DFT (r2SCAN) gives monoclinic Cs2Nb3TcO12 (P21) a ΔE_f of -2.49 eV per atom.
DFT (r2SCAN) gives LaW2O6 (P4/mmm) a calculated bandgap energy of 0.00 eV.